Calculated properties

Formula & Space group & Case & Method & Remark & Result \\
\hline
NiAl & Pm-3m & C atoms dispersed at random in the lattice interstices, defect-to-lattice-site ratio 2.8:100, initialized at the site selected by a machine-learned force field & PBEsol & the interstitials may not be on their most stable site; many interstitials left their starting site & change in energy per interstitial if begun instead on the site that a DFT search chose 0.00 eV \\
TiSi2 & Cmcm & O atoms dispersed at random in the lattice interstices, 12.1 per 100 lattice sites, begun on the site that a later DFT search found & PBEsol & - & ΔE per interstitial, started instead from the MLIP-selected site -0.06 eV \\